GaAlSb2 (P-4m2), Mo on Al's site, an ordered alloy, in the growth that favours it most, with chemical potentials relative to the elements of -0.18 eV for Mo and -0.48 eV for Al
functional: r2SCAN+rVV10 with HSE06 band edges
remark: the defect may not keep this charge in a larger cell; not checked against measurements
formation energy E_f of the defect with charge -2 for a Fermi level at the top of the valence band: 5.48 eV

H atom transfer from adsorbed CH3CCH2 to the Al-terminated Ni2Al3(10-11) surface, leaving CH3CCH*
functional: harmonic transition-state theory on r2SCAN+rVV10//rev-vdW-DF2
remark: the same calculation in rev-vdW-DF2 missed its lab check on barriers
log₁₀ of the forward rate constant kf (s⁻¹) at 200 °C: 7.8
log₁₀ of the forward rate constant kf (s⁻¹) at 300 °C: 8.8
log₁₀ of the forward rate constant kf (s⁻¹) at 400 °C: 9.4
log10 of the reverse rate constant in s⁻¹ at 300 °C, per site at unit coverages: 5.0

glassy Ga2O3, O atom (bonded to 3 Ga; 2.65 Å from the defect) at an O vacancy holding one H (charge -1; as H on metal; the missing O was bonded to 3 Ga; nearest metals Ga at 1.6 Å, Ga at 1.9 Å, Ga at 2.1 Å, Ga at 3.2 Å and Ga at 3.4 Å)
functional: r2SCAN
remark: not checked against measurements; a learned potential made the glass; metals trap two of the electrons; without the cell's charged background, about 0.2 eV higher per unit of positive charge; with the core hole its sign may differ
initial-state ΔBE(O 1s) vs. the O mean in the defect-free film: 0.16 eV
O 1s BE shift (initial state only, same atom, defective minus pristine): -0.05 eV

atomic Cu adsorbed on Al-terminated θ-CuAl2(001) precovered with 19.2 H per nm², periodic surface cell of 1.46 square nanometres
functional: RPBE//rev-vdW-DF2
remark: the same calculation in rev-vdW-DF2 missed its lab check on clean surfaces; the surface itself rearranges
change in adsorption energy relative to the clean surface (positive = weaker binding): -0.56 eV

ferroelectric LiNbO3 (#161), Gd_{Li} defect
functional: DD-RSH-CAM
emission FWHM at room temperature for hole capture in charge state +1: 0.63 eV

α-In2Se3-like In2S3 homobilayer in AbBcA BaCcB registry (bottom layer tetrahedral side down, top layer tetrahedral side up), 2 GPa pressure applied perpendicular to the layers, first letter is the lowest site, anion sites in capitals
functional: optB86b-vdW
remark: not checked against measurements; a layer's own planes slip at some shifts, so it may keep its form only by symmetry
VBM relative to the vacuum level above: -5.397 eV
conduction band minimum relative to the top vacuum level: -4.636 eV

diffusion of the pair of substitutional P and a vacancy on Si sites along the (211) twin boundary in C11b MoSi2
functional: RPBE
remark: not checked against measurements
diffusion barrier along [1-20]: 1.22 eV
diffusion barrier along [21-5]: 1.22 eV
lowest-direction migration energy relative to bulk: 0.45 eV

amorphous In-Zn oxide (In:Zn = 1:1), O atom (bonded to 3 In; 3.07 Å from the defect) at an O vacancy holding one H (charge -1; as H on metal; the missing O was bonded to 1 In and 2 Zn; nearest metals Zn at 1.8 Å, In at 2.4 Å, Zn at 2.4 Å, In at 3.4 Å and Zn at 3.7 Å)
functional: LAK on r2SCAN geometries
remark: such values missed their lab check; a learned potential made the glass; it may ionize in a larger cell; metals trap two of the electrons, and in HSE06 such forms are almost never as stable as charge +1
C_Q(¹⁷O): 5.42 MHz

Sc-Al compound ScAl (#221), Mg diffusing by the vacancy mechanism, substitutional on the Al site, paired with V_Al
functional: r2SCAN
remark: this method missed its lab check; the whole cell distorts, so it may depend on the cell's size; an upper bound
activation energy of diffusion at a fixed vacancy concentration: 2.91 eV

Zr at the coincidence interface of Ir(111) with Si-terminated 3C-SiC(111), one solute atom per 0.77 nm², matched at 4:3 surface cells, rotated by 30°, SiC strained by 1.9% and 1.9%
functional: PBEsol
remark: not checked against measurements; an idealized interface, with no sites tried inside the SiC
lowest segregation energy, referenced to a substitutional site in bulk Ir (negative values favour segregation): -0.92 eV

Si3H8(ads) → SiH3SiHSiH3(ads) + H(ads) on Si-terminated CoSi2(111), iPr-amd-precovered at 1.3 nm⁻², 1.49 nm² cell, iPr-amd: N,N'-diisopropylacetamidinate
functional: harmonic transition-state theory on r2SCAN+rVV10//rev-vdW-DF2
remark: the same calculation in rev-vdW-DF2 missed its lab check on clean surfaces' barriers
log₁₀ of the forward rate constant kf (s⁻¹) at 200 °C: 6.8
log₁₀ of the forward rate constant kf (s⁻¹) at 300 °C: 7.6
log₁₀ of the forward rate constant kf (s⁻¹) at 400 °C: 8.2
log10 γ (reaction probability per gas-phase collision with the surface, no blocking by the layer, 300 °C): -5.9

one Co atom adsorbed on the Au(111) slab with an applied equibiaxial tensile strain of 3%
functional: transition-state theory on RPBE with r2SCAN+rVV10's prefactor
remark: not checked against measurements; the prefactor is assumed, and may be tenfold off; only a scale, as the barrier is under 3 kT
per-path rate constant for adatom exchange with a surface atom at 400 °C: 1.9e+11 s⁻¹

amorphous oxide of Ga and Zn in the atomic ratio 5:1, Zn atom (bonded to 5 O; 3.85 Å from the defect) at an O vacancy (charge +2; the missing O was bonded to 3 Ga; nearest metals Ga at 1.9 Å, Ga at 2.8 Å, Ga at 2.9 Å, Ga at 3.1 Å and Ga at 3.6 Å)
functional: r2SCAN
remark: not checked against measurements; a learned potential made the glass; includes a lasting rearrangement of the glass; without the cell's charged background, about 0.2 eV higher per unit of positive charge; with the core hole its sign may differ
initial-state ΔBE(Zn 1s) vs. the Zn mean in the defect-free film: 0.06 eV
Zn 1s BE shift (initial state only, same atom, defective minus pristine): -0.13 eV

Ge, Mg_{Ge} defect, at the measured lattice, charge -1, spin 1/2, about Cs symmetry, nucleus: Ge with 3 Ge at 2.42 to 2.44 Å and 1 Mg at 2.51 Å, 4.17 Å from the atom with the most spin, mean of 2 alike
functional: PBEsol on HSE06 geometries
remark: not fully relaxed; probably depends on the cell's size; sensitive to the k-mesh
Voronoi spin population of the atom: 0.026 electrons

RuAl (Pm-3m), randomly placed Hf atoms on Al sites, 11.8 per 100 lattice sites, or 24% of the Al sites
functional: PBEsol
Fermi-level DOS per atom: 0.78 states/(eV atom)

a shorted capacitor of polar (Pca21) Hf0.5Zr0.5O2 (111) between Ru(0001) electrodes, 6 cation planes thick, ordered alloy, hcp Ru strained to fit the film, abrupt single-domain model, polarization counted from cubic fluorite, with Ta in place of the metal of the electrode's first plane at its top interface, polarized toward the top interface, at the interface that the polarization points toward
functional: r2SCAN+rVV10
remark: not checked against measurements; the film became distorted at an interface
N_contacts/A for Hf(film)–Ta(electrode): 17.7 per nm²
minimum d(Hf–Ta) across the interface (film Hf, electrode Ta): 2.99 angstrom
mean separation of film Hf and electrode Ta atoms in contact across the interface: 3.35 angstrom

Si4O5N2 layer on Si(001), Si dangling bond (backed by three Si, a centre of the Pb family) with B in place of the Si near the interface, 0.9 Å on the silicon side of interface no. 1
functional: r2SCAN
remark: one site in one model; not checked against measurements
passivation reaction energy (negative if exothermic) exchanging atoms with α-rhombohedral B and Si (Fermi level at mid-gap of Si): 0.48 eV

tungsten carbide (WC) (#187), Cd diffusing by the vacancy mechanism, substitutional on the C site, paired with V_C
functional: r2SCAN
Q_Bader(Cd), lowest-energy state: -0.09 e
μ(Cd) in the lowest-energy state: 0 μB
ground-state relaxation volume: 14.5 Å³
minimum Cd-W distance in the ground state: 2.39 angstrom
minimum Cd-C distance in the ground state: 2.40 angstrom

a Si dangling bond (backed by three N) with added F near the interface of Si3N4 on the polar faces of GaN, 5.1 Å into the amorphous Si3N4 from interface 2, the N face, (000-1), of GaN against Si3N4
functional: r2SCAN
remark: one site in one model; the site was built around H, so may be tight; a lower structure may be missing; not checked against measurements
final-minus-initial energy of the passivation reaction, exchanging atoms with molecular F2, at EF = Ev + Eg/2 of GaN: -5.83 eV
energy of passivation by HF with release of 1/2 H2 (exothermic if negative), Fermi level at mid-gap of GaN: -3.01 eV

wurtzite AlN (P63mc), C on N's site next to C on N's site, charge +1, spin 1/2, about Cs symmetry, nucleus: N with 4 Al at 1.88 to 1.90 Å, 3.23 Å from the atom with the most spin, mean of 2 alike
functional: r2SCAN on HSE06 geometries
remark: this charge is never the stable one
CQ(¹⁴N): -0.34 MHz
Voronoi spin population of the atom: 0.022 electrons

hexafluoroacetylacetone (enol) adsorbed on β-Si3N4(0001) with 6.0 OH and 6.0 NH per nm², intact molecule, surface coverage 0.67 nm^-2
functional: r2SCAN+rVV10
remark: the surface is metastable, as it has a lower form
shortest hydrogen bond (O-H···O), adsorbate H to acceptor: 2.08 angstrom
largest adsorption-induced change in O-H bond length: -0.021 angstrom
largest adsorption-induced change in C-F bond length: 0.021 angstrom

In-substituted polar orthorhombic ZrO2 with In on 6.25% of cation sites and 1.56% of the O sites vacant to compensate it, (111)-oriented film at -2% epitaxial strain, biaxial, one Zr30In2O63 special quasirandom structure, uniform switching through the Pbcm phase, oxygen ions passing through the cation planes
functional: r2SCAN
remark: not checked against measurements
polarisation switching barrier: 139.4 meV per formula unit
end-point energy difference of the switching path (final minus initial) at fixed dopant arrangement: 8.1 meV per formula unit
spontaneous polarization Ps (half the switched charge along c): 67.4 μC/cm2

breaking of the Hf-O bond in a cluster model of HfO2, Hf(OH)3-OHf(OH)3, on reaction with F⁻ in the aqueous phase, extra explicit waters: 3, etchant: 1 M, path: new group binds to the metal first
functional: ωB97M-V/SMD//B3LYP-D4
remark: this method missed its lab check; the metal has fewer neighbors than in many solids, so may react far more easily than its film; the metal may hold too few waters; ωB97M-V's barriers on metals are below measured ones; forms with a further bridge, which can be much lower, were left out
gas-phase electronic contribution to the activation free energy at 25 °C: 58.4 kJ/mol
solvation contribution to the Gibbs free energy of activation (implicit solvent, 25 °C): -5.1 kJ/mol
ΔZPVE term in ΔG‡ (25 °C): 3.1 kJ/mol

CH(CH3)CH2CH2CH2CH2 ring adsorbed on the silicon-terminated (210) face of HfSi (axes ordered b < c < a)
functional: r2SCAN+rVV10//rev-vdW-DF2
remark: the same calculation in rev-vdW-DF2 missed its lab check
adsorption energy E_ads (negative = bound): -0.69 eV
ΔE_form (ref. CH4(g) and H2(g)): 3.86 eV